Calculated properties

Crystal; Space group; System; Method; N(E) within ~0.2 eV of E_F [states/eV per atom]
Te; Pm-3m; (001) surface, 12.8 Å film; DFT-PBE; 0.566
NbTaMo2; Fm-3m; -; WC; 0.587